At the ωB97X-D3(BJ) level, the gas-phase reaction Hf(N(CH3)2)3Cp + Si(NH2)4 → Hf(N(CH3)2)3(NH2) + Si(NH2)3(cyclo[CHCHCHCHCH]) (second reactant: a molecular model of an amino group; surface modeled: silicon nitride) shows a Hf-C distance (reacting bond in the first reactant) of 2.51 Å, a Hf-C Mayer bond order (reacting bond in the first reactant) of 1.60, a Hirshfeld charge on the Hf in the first reactant of 0.63 e, a Si-N distance (reacting bond in the second reactant) of 1.72 Å, a Si-N Mayer bond order (reacting bond in the second reactant) of 1.18 and a Hirshfeld charge on the Si in the second reactant of 0.46 e.